Simulation summary

DD-PBE0 on HSE06 geometries run on monoclinic ZrO2 in P21/c, Ti_Zr-F_O complex, charge 0, spin 1/2, on the O site with 3 Zr at a mean 2.09 Å, about C1 symmetry, nucleus: O with 2 Zr at 2.05 to 2.06 Å and 1 Ti at 2.08 Å, 2.08 Å from the atom with the most spin finished: a_iso(¹⁷O) = 2.10 MHz, ¹⁷O dipolar hyperfine coupling T (A∥ = a_iso + 2T) = -0.81 MHz, quadrupolar coupling constant χ of oxygen-17 = 0.85 MHz, atomic spin population (Voronoi partitioning) = -0.001 electrons
HSE06 hybrid DFT run on rutile GeO2 in P42/mnm, Al on Ge's site next to Al on Ge's site, charge 0, spin 1, about Cs symmetry, nucleus: O with 1 Ge at 1.97 Å and 2 Al at 1.98 to 2.02 Å, with the most spin finished: a_iso(¹⁷O) = -27.1 MHz, ¹⁷O dipolar hyperfine coupling T (A∥ = a_iso + 2T) = -63.9 MHz, quadrupolar coupling constant χ of oxygen-17 = -12.7 MHz, asymmetry parameter of the electric-field-gradient (EFG) tensor = 0.26, atomic spin population (Voronoi partitioning) = 0.842 electrons, net s-electron spin within the atom's projector augmented-wave sphere = 0.013 electrons
PBEsol on HSE06 geometries run on cubic Y2O3 in Ia-3, point defect Zr_Y, charge 0, spin 1/2, on the Y site with 6 O at a mean 2.28 Å, about C3 symmetry, nucleus: O with 4 Y at 2.24 to 2.31 Å, 4.09 Å from the atom with the most spin, mean of 3 alike finished: a_iso(¹⁷O) = -8.59 MHz, ¹⁷O dipolar hyperfine coupling T (A∥ = a_iso + 2T) = -1.78 MHz, quadrupolar coupling constant χ of oxygen-17 = -0.80 MHz, atomic spin population (Voronoi partitioning) = 0.037 electrons
PBEsol on HSE06 geometries run on antiferrodistortive TiSrO3, point defect Os_Ti, charge +1, spin 3/2, about C1 symmetry, nucleus: O with 2 Ti at 1.88 to 2.03 Å and 2 Sr at 2.68 to 2.70 Å, 4.27 Å from the atom with the most spin, mean of 2 alike (remark: some of the distortion may be the host's own) finished: a_iso(¹⁷O) = -0.27 MHz, ¹⁷O dipolar hyperfine coupling T (A∥ = a_iso + 2T) = -0.53 MHz, quadrupolar coupling constant χ of oxygen-17 = -0.47 MHz, atomic spin population (Voronoi partitioning) = 0.009 electrons